compound, symmetry, system, measured, functional, remark, result
alpha-quartz SiO2, "P3221, trigonal", "As_Si–H_i pair, total magnetic moment 0 μB for q = 0 and 1 μB for q = -1", -, r²SCAN, it has rearranged away from the named sites; one charge is never the lowest (negative U); from an extrapolated curve; such values missed their lab check, "ΔE_rel at q = -1, initial geometry q = 0 3.29 eV"
c-BN, -, "Fe_B, charge q = 0, 2S = 5", -, HSE, one k-point may split these falsely by several percent, minimum principal value of the onsite force-constant tensor Φii of the iron atom 36.1 eV/Å²; Fe self-force constant in the principal direction of intermediate stiffness 36.1 eV/Å²; Fe self-force constant along the stiffest principal axis 36.2 eV/Å²
gaseous HfCp⁺, -, cation of: (cyclopentadienyl)hafnium, -, ωB97M-V//ωB97X-D3(BJ), a ground state's spin is unsure; spin-contaminated, ground state multiplicity M 1
the reaction SiCl3OC(CH3)(CHC(CH3)(O))* → acac* + SiCl3* on Co/Si-terminated CoSi(100), -, acac: acetylacetonate, -, optB88-vdW//rev-vdW-DF2, "not checked against measurements; a lower, chelated state may have been missed", ΔrE for separately adsorbed species -0.54 eV
"near-interfacial V_O defect with one S atom added, a-SiO2 on a-InGaZnO4, model #2", -, "within non-crystalline InGaZnO4, 6.6 Å from interface no. 1", -, HSE, one site in one model; this method missed its lab check, "isotropic 17O hyperfine splitting constant of the atom bearing the most spin density, in the +1 charge state -81.4 MHz"
an adlayer of atomic F on Si-terminated IrSi(011) (axes b < a < c), -, 1.57 nm² cell, -, RPBE//rev-vdW-DF2, not checked against measurements; the surface itself rearranges, "integral formation energy per adsorbate at 5.7 nm⁻², referred to gaseous F2 -3.89 eV; integral formation energy per adsorbate at 6.4 nm⁻², referred to gaseous F2 -3.78 eV"
amorphous Ga2O3, -, O atom (of those within 4 Å) whose 1s level changes most at an O vacancy holding one H (charge -1; with two electrons trapped on metals), -, r²SCAN ΔSCF, not checked against measurements; a learned potential made the glass; some sites include a lasting rearrangement of the glass; most sites are probably less stable than at charge +1, site-to-site variation (1σ) in the O 1s core-level shift across 12 sites 0.57 eV
amorphous In-Ga-Zn oxide (In:Ga:Zn = 1:1:2), -, "Zn atom (neighbours O at 1.81, 1.89 and 2.21 Å; H at 1.75 Å; nearest metal Ga at 2.73 Å; 1.75 Å from the defect) at an O vacancy holding two H (charge +2; as one H on metal and a hydroxyl; the missing O was bonded to 1 In and 3 Zn; nearest metals Zn at 2.0 Å, Zn at 2.0 Å, In at 2.1 Å, Zn at 2.4 Å and Zn at 3.6 Å)", -, HSE06 ΔSCF on r²SCAN geometries, "not checked against measurements; a learned potential made the glass; without the cell's charged background, about 0.2 eV higher per unit of positive charge", Zn 2p BE shift vs. mean Zn BE of the defect-free film 0.46 eV
elementary step H2* → 2H* on Ir(111) in the presence of 7.8 CH* per nm², -, A = 1.03 nm², -, harmonic transition-state theory on RPBE//rev-vdW-DF2, "a stray imaginary mode, so a lower structure may lie near; the saddle is mainly another motion than the bond's breaking", "log10 of the forward rate constant in s⁻¹ at 200 °C 6.4; log10 of the forward rate constant in s⁻¹ at 300 °C 7.3; log10 of the forward rate constant in s⁻¹ at 400 °C 8.0; 300 °C reverse rate constant per site at unit coverages, log10(k/s⁻¹) 7.6; log10 of the reactive sticking coefficient at 300 °C, neglecting site blocking by the layer -4.6"
monoclinic HfO2, P21/c, "Mn on Hf's site, charge 0, spin 3/2, about C1 symmetry, nucleus: O with 1 Mn at 1.93 Å and 2 Hf at 2.14 to 2.19 Å, 1.93 Å from the atom with the most spin", -, r²SCAN on HSE06 geometries, -, nuclear quadrupole coupling constant of ¹⁷O -5.34 MHz; site spin magnetisation (Voronoi-cell integration) 0.014 electrons
NH3 + Si(OH)4 reaction yielding Si(OH)3(NH2) + H2O in water, -, "un-ionized molecules at 1 M in pure water, without explicit solvation", -, ωB97M-V/SMD//B3LYP-D4, checked against only a few measurements, ΔG at 25 °C 44.4 kJ mol⁻¹; change in electronic energy on reaction 36.4 kJ mol⁻¹
β-Si3N4(0001) slab with 6.0 NH2 and 6.0 NH surface sites per nm², -, "reaction N-SiH2I* + H → N-SiH2* + HI (ligand's removal by a hydrogen atom; following N-H* + SiH2I2 → N-SiH2I* + HI; the grafted Si is bonded to one NH of the surface), simulation cell of area 1.50 nm²", -, rev-vdW-DF2//r²SCAN+rVV10, not checked against measurements; the saddle may be that of another motion, "transition-state energy above the adsorbed reactants 0.04 eV; transition-state energy relative to the separated reactants -0.12 eV; activation barrier for the reverse reaction, starting from the adsorbed products 0.02 eV; overall energy barrier including desorption (largest rise from any state to a subsequent one) 0.29 eV"
the gas-phase reaction RuCp2 + H2O → RuCp(OH) + CpH, -, -, -, ωB97M-V//PBE0-D3(BJ), not checked against measurements; the saddle lies below the separated products; the barrier from the reactants' complex may be much higher, "enthalpy of activation, ΔH‡, at T = 298 K for a single step, with separated reactants as the zero of enthalpy 223.4 kJ mol⁻¹; single-step activation free energy from separated reactants at 298 K and 1 bar 260 kJ mol⁻¹; single-step activation free energy from separated reactants at 500 K and 1 bar 286 kJ mol⁻¹; single-step activation free energy from separated reactants at 700 K and 1 bar 311 kJ mol⁻¹"
formation of [Pd(C2H8N2)(H2O)2]²⁺ from [Pd(H2O)4]²⁺ and C2H8N2 with release of 2 H2O in aqueous solution, -, "ligand, in any protonation state: ethylenediamine", -, DLPNO-CCSD(T)/CBS//B3LYP-D4 plus ωB97M-V/SMD solvation with no outer waters, the same calculation in ωB97M-V/SMD missed its lab check; the method's mean absolute error on like measurements is 9.5 log units, log10 of the stability constant at 25 °C 34.7
"chlorinated α-Al2O3(0001), with 5.1 terminal Cl and 5.1 bridging OH per nm²", -, "etch step *AlCl + *OH + HCl(g) → *AlCl-Cl + H2O(g) (HCl turning OH into H2O), cell area 1.37 nm²", -, r²SCAN+rVV10, -, Bader charge of the reacting O atom in the activated complex -1.43 e; Bader charge of the reacting Cl atom in the activated complex -0.68 e; Bader charge of the reacting H atom in the activated complex 0.56 e
amorphous In-Ga oxide (In:Ga = 1:5), -, "O atom (bonded to 3 Ga; 2.56 Å from the defect) at an O vacancy (charge 0; the missing O was bonded to 3 Ga; nearest metals Ga at 1.4 Å, Ga at 1.5 Å, Ga at 2.3 Å, Ga at 2.7 Å and Ga at 3.4 Å)", -, LAK on r²SCAN geometries, such values missed their lab check; a learned potential made the glass; includes a lasting rearrangement of the glass, ¹⁷O quadrupolar coupling constant C_Q 4.83 MHz
Ni(CH3C(CH2)CH3)(tmeda)Cl adsorbed on Al/Ni-terminated NiAl(110), -, tmeda: tetramethylethylenediamine, -, rev-vdW-DF2, -, smallest bond length between Cl of the adsorbate and Al of the surface 2.37 angstrom; length of the longest Ni-C bond within the adsorbed species 2.04 angstrom; longest C-C bond length in the adsorbate 1.52 angstrom; length of the longest Ni-N bond within the adsorbed species 2.13 angstrom; length of the longest C-N bond within the adsorbed species 1.49 angstrom; length of the Ni–Cl bond in the adsorbed state 2.32 angstrom
amorphous SiOCN with 11 at.% H (Si40O40N18C10H14 model), -, "reaction Si-C + NH3 → Si-NH2 + H-C of one molecule with one Si-C bond, at one 1.89 Å bond picked for a low transition state, with the attacked Si bonded to 2 O, 1 N and 1 C, and the leaving C to 2 H and 2 Si at angles of 101°, 111° and 118° to the bond, at the transition state", -, r²SCAN+rVV10, the glass is a bond-switching model, imaginary frequency (rest of the glass fixed) 307 1/cm; leaving-group distance d(Si–C_lg) at the attacked Si 2.86 angstrom; separation between the Si under attack and the incoming molecule's N 1.86 angstrom; distance between the attacking molecule's nitrogen and the transferring hydrogen 1.05 angstrom; distance between the leaving C and the transferred H 1.92 angstrom
monoclinic ZrO2, "P21/c, monoclinic", "O_i, most stable configuration of each charge state", -, HSE, not checked against measurements, charge-state transition level (0/2+) referenced to the VBM 1.00 eV; pressure coefficient of ε(+2/0) − EV -5 meV/GPa; pressure derivative of the (+2/0) level depth below the conduction-band minimum 2 meV/GPa
"tetragonal (P42/nmc) phase of HfO2 doped with Mg on 3.12% of cation sites, with 1.56% of the O sites vacant for charge compensation", -, "-1% biaxial strain relative to the polar phase's (001) plane, lowest-energy orientation for this phase, one Hf31MgO63 SQS cell", -, LDA, "not checked against measurements; the tetragonal cell is distorted, and is tetragonal only on average", mean high-frequency relative permittivity 5.09
(Re_WV_Se) pair in suspended monolayer 2H-WSe2, -, -, -, HSE, -, "ground-state charge for electron chemical potential at midgap 0.00 e; stable charge state, max. 1 e; most negative thermodynamically stable charge -1 e"
single gas-phase pair of neutral Re and Pt atoms, -, "lowest-energy state found, separate α and β spatial orbitals", -, scalar-relativistic CCSD(T), unlike r2SCAN's, number of spin-up minus spin-down electrons with the atoms 1.3 Å apart 1
bare Mo(110), -, "reaction [C5H7O2]* + MoCp2H2 → H* + [C5H7O2]MoH(C5H5)2* (MoCp2H2 = bis(cyclopentadienyl)dihydridomolybdenum) at a full inhibitor layer of acetylacetone (enol) (bound by Hacac → C5H7O2* + ½ H2; 3.3 per nm²), less one molecule per cell,, 1.54 nm² cell, gas at 10 Pa", -, transition-state theory on r²SCAN+rVV10, "not checked against measurements; from a constrained structure, not a true saddle; with estimated vibrations", "log10(A / s⁻¹) for the reaction from the adsorbed state at 250 °C 11.9; log10 of the first-order rate constant for reaction of the adsorbed species, in s⁻¹, at 250 °C -35.9"
YF3 (010) surface, -, "ligand transfer F* + BCl3 → Cl* + BFCl2, which hands Cl to a top Y atom (originally bonded to 8 F), cell area 1.66 nm²", -, r²SCAN+rVV10, -, "d_Cl-Y (new bond, product) 2.73 angstrom"
a free-standing (110) film of 7 cation layers cut from zinc blende (F-43m) AlN, -, "indexed on a 4.4 × 4.4 × 4.4 Å cell, bare", -, r²SCAN+rVV10, not checked against measurements; the k-mesh can miss a band edge, average ionization potential of the two surfaces 5.78 eV; χ (mean of both faces) 2.72 eV; theoretical band gap (counting any surface states) 3.06 eV
amorphous InGaZnO4 with a low mass density of 4.75 g cm⁻³, -, "Ga atom (bonded to 4 O; 2.95 Å from the defect) at an O vacancy holding one H (charge +1; as H on metal; the missing O was bonded to 1 In, 2 Ga and 1 Zn; nearest metals Ga at 1.9 Å, Ga at 2.2 Å, In at 2.3 Å, Zn at 2.5 Å and Ga at 3.0 Å)", -, HSE06 on r²SCAN geometries, such values missed their lab check; a learned potential made the glass, ⁷¹Ga quadrupole coupling C_Q (eQV_zz/h) -14.7 MHz
reaction Ru(EtCp)(dmpd)* → Ru(cyclo[C(CHCH3)CHCHCHCH])(dmpd)* + H* on Ru(0001), -, "dmpd: 2,4-dimethylpentadienyl", -, harmonic transition-state theory on rev-vdW-DF2, "this method missed its lab check on barriers; an adsorbed state has a lower form, perhaps behind a barrier", log10 of the forward rate constant in s⁻¹ at 200 °C 10.2; log10 of the forward rate constant in s⁻¹ at 300 °C 10.6; log10 of the forward rate constant in s⁻¹ at 400 °C 10.9
OH⁻ + TaO2 fragmentation channel in DEA to gaseous TaO2(OH), -, -, -, CCSD(T)//ωB97X-D3(BJ), not checked against measurements, minimum energy thermochemically required for the reaction at 0 K 3.14 eV
a-Si4O5N2, -, "one He atom, at the migration bottleneck of one glass model, inside a ring with 6 Si, 3 N and 3 O members, centred 2.04 Å from the nearest atom before gas insertion, tightest contact 2.27 Å from guest He to host O", -, transition-state theory on r²SCAN+rVV10, not checked against measurements; a learned potential made the glass; uncertain by an order of magnitude or more; a real film may be far more permeable, log10 P at 25 °C for that cell (dilute-gas permeability P in mol/(m·s·Pa)) -18.9; log10 P at 200 °C for that cell (dilute-gas permeability P in mol/(m·s·Pa)) -16.7; log10 P at 400 °C for that cell (dilute-gas permeability P in mol/(m·s·Pa)) -15.5; log10 P at 900 °C for that cell (dilute-gas permeability P in mol/(m·s·Pa)) -14.3
fluorite-type CoSi2, Fm-3m, -, "a = 5.356 Å (CaF2 structure, 298 K)", GGA-PBEsol, -, lattice parameter a 5.312 angstrom
transition state of the gas-phase oxidative addition Rh(acac)(cod) + SiH4 → RhH(SiH3)(acac)(cod), -, "singlet path; acac: acetylacetonate, cod: 1,5-cyclooctadiene", -, ωB97X-D3(BJ), -, magnitude of the imaginary wavenumber 65 1/cm; Hirshfeld fragment charge (first reactant) 0.06 e
monoclinic P21/c Hf0.5Zr0.5O2 with 3.12% cation-site Ba doping and 1.56% of O sites vacant for charge compensation, -, "-1% biaxial strain relative to the polar phase's (111) plane, lowest-energy orientation for this phase, one Zr16Hf15BaO63 SQS cell", -, r²SCAN+rVV10, the monoclinic phase is strongly distorted, "cell volume per cation 35.11 Å3; average in-plane normal stress, (σ1 + σ2)/2, tension positive 0.0 GPa"